First-principles data

crystal	system	functional	remark	result
Si(111) with a monolayer of H (one on each outermost Si atom)	etch step (*Si)GeH2F + HF(g) + H2O(g) → *SiH + GeH2F2(g) + H2O(g) (HF breaking the last Ge-Si back bond, with H2O as the proton's relay), cell area 1.15 nm²	r2SCAN+rVV10	-	zero-point correction to the activation barrier (from the adsorbed state) -0.10 eV; zero-point correction to the transition-state energy (relative to the separated reactants) 0.07 eV; zero-point correction to the co-adsorption energy of both molecules before reaction 0.17 eV; zero-point correction to the reaction energy (from the separated reactants to the separated products) 0.01 eV
amorphous SiO2 with 4.1 OH per nm²	reaction O-H* + (O)2Al(OiPr)* → (O)3Al* + iPrOH (later ligand exchange; following O-H* + AlMe2(OiPr) → O-AlMe(OiPr)* + CH4 and then O-H* + O-AlMe(OiPr)* → (O)2Al(OiPr)* + CH4; the grafted Al is bonded to two O, one OH and one Si of the surface), 1.45 nm² cell	r2SCAN+rVV10	one patch of a glass that a learned potential made	zero-point correction to the activation barrier -0.10 eV; zero-point correction to the reaction energy (to the separated products) -0.05 eV